Computed values

A (101̄1)-oriented surface of rhombohedral Cr₂Pd₂C [R3̄m] (9.6 Å film) was studied in r2SCAN+rVV10 (remark: doubtful: the run may have ended in a false, metastable or unconverged electronic or spin state), where its work function equals 4.6 eV.
Within SCAN+rVV10, Li2CaThTe4 [P2/m] is found to have a computed widest gap near the Fermi level of 1.359 eV and a computed gap between filled and empty levels of 1.359 eV.
Hf2Ta2NbC5 [I4/mmm] was studied in SevenNet-l3i5 (machine-learned potential), where its formation energy equals -0.8 eV per atom.
Within HISS, La2Fe2GeSi [P4mm] is found to have a density of states within about 0.4 eV of the Fermi level of 0.619 states/eV per atom.
A (112̄0)-oriented surface of rhombohedral LiNbO₂ [R3m] (8.7 Å film) was studied in r2SCAN meta-GGA, where its computed smallest direct gap equals 0.531 eV.
A (010)-oriented surface of monoclinic Mg₂TaN₃ [C2/m] (13.9 Å film) was studied in DFT (PBEsol), where its ionization potential equals 4.6 eV.
The neutral B interstitial (Bᵢ) in tetragonal Co₂AuSe₄ [I4₁/amd] (28-atom cell, from the pure elements) was studied in r2SCAN meta-GGA, where its formation energy equals 1.6 eV.
Within rVV10, a 2D sheet of rhombohedral HfZrVS₆ [R3] (1 layer) is found to have a cleavage energy of 0.4 J/m².
A (110)-oriented surface of monoclinic TiTa₂Te₄ [C2/m] (3.5 Å film) was studied in optPBE-vdW, where its density of states within about 0.2 eV of the Fermi level equals 1.043 states/eV per atom, its spin polarisation near the Fermi level equals 45.27 % and its largest spin moment on one atom equals 1.367 μB.
A P atom occupying a Se lattice site (P_Se) in trigonal Zr₃S₄Se₂ [P3̄m1] (1 in 14) was studied in HSE06+D3(BJ) (remark: doubtful: it includes the strain energy of another functional's geometry), where its substitution energy equals 2.7 eV.
orthorhombic ordered Cd₀.₂₅Zn₀.₇₅Te [Pmm2] was studied in PET-OMat-S (machine-learned potential), where its volume equals 31 Å³ per atom.
Within TASK, a Ta atom occupying a Nb lattice site (Ta_Nb) in monoclinic Nb₂O₃ [C2/c] (12.5% Ta) is found to have a density of states within about 0.4 eV of the Fermi level of 0.220 states/eV per atom.